{"compound": "a free-standing (100) film of 8 cation layers cut from tetragonal (P42/nmc) ZrO2", "system": "indexed on a 3.6 × 3.6 × 5.2 Å cell, at -1.5% biaxial strain, bare", "method": "HSE06 on r²SCAN+rVV10 geometries", "remark": "not checked against measurements", "bulk energy change from the unstrained monoclinic (P21/c) phase to the parent crystal at the slab's strain [meV per cation]": 106.4}